- Ag2CuAu3 (space group C2/m, monoclinic): DFT-r2SCAN average DOS within approximately ±0.4 eV of the Fermi level 0.255 states/eV per atom, G_VRH 26.34 GPa, Young's modulus (Voigt–Reuss–Hill average) 74.23 GPa, maximum phonon frequency at Γ (simulation cell) 168.3 cm^-1, alloy formation enthalpy from the P4/mmm parent compounds AuCu and AuAg 33.23 meV per atom, Poisson's ratio from the Hill-averaged bulk and shear moduli 0.409